{"compound": "amorphous form of InGaZnO4", "system": "In atom (bonded to 6 O at 2.04 to 2.44 Å), defect-free, quenched sample 7", "method": "LAK on r²SCAN geometries", "remark": "such values missed their lab check, which had only other elements; a learned potential made the glass", "quadrupole coupling C_Q of ¹¹⁵In [MHz]": 200}